Computed values

When CaPtZn (Pnma) (face: (1 0 1)) is calculated with r2SCAN, the share of the equilibrium shape on {101} is 22 %.